| Crystal | Space group | System | Theory | Result |
|---|---|---|---|---|
| LaYTl2S4 | #10 | - | PET-MAD-S 1.6 (machine-learned potential) | enthalpy of formation -1.77 eV atom⁻¹ |
| AgCuHgSnTe4 | #82 | external pressure of 4 GPa | r²SCAN | volumetric strain -7.113 % |
| HfTiSe4 | #10 | under biaxial strain of -2% in the (100) plane | HSE06+D3(BJ) | volume per atom 21.3 Å3/atom |
| CoRh2Pt | #119 | - | DFT-LDA | volume per atom 12.9 Å3/atom |